When TaHf2Se3Te3 (space group P3m1) is calculated with r2SCAN+D3(BJ), the mean density of states in a window of roughly ±0.4 eV centred on E_F is 0.336 states/eV per atom.
When Cd(Cu) in ZnCu2RuY4 (space group R-3m) (1/8 substitution) is calculated with PBEsol, the mean density of states in a window of roughly ±0.4 eV centred on E_F is 0.676 states/eV per atom.
We ran PBEsol on a neutral Ga vacancy in Y4Ga2O (space group I4/mmm) (35-atom cell) and found that its mean density of states in a window of roughly ±0.4 eV centred on E_F is 0.605 states/eV per atom.
When neutral V(In) in In3Pd3Mg (space group R-3m) (supercell size: 28 atoms) is calculated with HSE06, the mean density of states in a window of roughly ±0.4 eV centred on E_F is 0.338 states/eV per atom.